{"formula": "CsSnH", "sg": "Ama2", "xc": "DFT (PBEsol)", "cell volume per atom [A^3/atom]": 32.5}